First-principles data

monoclinic Ca4 Se1 Sr2 Te5 (C2/m) | revPBE0 (remark: doubtful: it includes the strain energy of another functional's geometry) | mixing enthalpy with respect to C2/m Sr6SeTe5 and C2/m Ca6SeTe5 8.413 meV per atom